* Li2NiO3 (C2/m), (001) surface: r2SCAN+U+rVV10 (remark: about 2.6 eV more on a face of like energy) semilocal EA 2.11 eV, E$_{vac}$ − E$_{VBM}$ (semilocal DFT) 3.77 eV
* CdZnSeS (R3m), (11-20) surface: r2SCAN+rVV10 semilocal EA 4.47 eV, E$_{vac}$ − E$_{VBM}$ (semilocal DFT) 5.61 eV
* (001)-oriented Cd$_2$Hg$_2$MgTe$_5$ surface (I$\bar{4}$m2, no. 119): r2SCAN+rVV10 semilocal EA 4.29 eV, E$_{vac}$ − E$_{VBM}$ (semilocal DFT) 5.05 eV
* (100)-oriented CaTe$_2$O$_5$ surface (P2$_1$/c, no. 14): r2SCAN meta-GGA semilocal EA 3.15 eV, E$_{vac}$ − E$_{VBM}$ (semilocal DFT) 7.04 eV
* (100)-oriented defect chalcopyrite Al$_2$ZnTe$_4$ surface: r2SCAN+rVV10 (remark: about 0.4 eV less on a face of like energy) semilocal EA 4.06 eV, E$_{vac}$ − E$_{VBM}$ (semilocal DFT) 6.11 eV
* spinel CdGa2O4 (Fd-3m), (100) surface: r2SCAN meta-GGA semilocal EA 4.63 eV, E$_{vac}$ − E$_{VBM}$ (semilocal DFT) 6.98 eV
* (0001)-oriented Sc$_2$O$_2$S surface (P6$_3$/mmc, no. 194): r2SCAN+rVV10 (remark: about 0.5 eV more on a face of like energy) semilocal EA 3.19 eV, E$_{vac}$ − E$_{VBM}$ (semilocal DFT) 5.54 eV
* (101)-oriented Al$_2$TeO$_6$ surface (P4$_2$/mnm, no. 136): r2SCAN+U+rVV10 (remark: about 1.1 eV more on a face of like energy) semilocal EA 4.28 eV, E$_{vac}$ − E$_{VBM}$ (semilocal DFT) 7.37 eV
* (0001)-oriented ZrLi$_2$I$_6$ surface (R$\bar{3}$, no. 148): r2SCAN+rVV10 semilocal EA 4.39 eV, E$_{vac}$ − E$_{VBM}$ (semilocal DFT) 6.29 eV
* (110)-oriented CoY$_3$O$_6$ surface (Cmc2$_1$, no. 36): r2SCAN+rVV10 semilocal EA 3.65 eV, E$_{vac}$ − E$_{VBM}$ (semilocal DFT) 4.62 eV
* AlPO4 (P21), (10-1) surface: r2SCAN+rVV10 (remark: about 0.8 eV less on a face of like energy) semilocal EA 4.06 eV, E$_{vac}$ − E$_{VBM}$ (semilocal DFT) 10.30 eV
* (110)-oriented Al$_2$ZnGeN$_4$ surface (I$\bar{4}$2m, no. 121): r2SCAN meta-GGA semilocal EA 2.97 eV, E$_{vac}$ − E$_{VBM}$ (semilocal DFT) 6.36 eV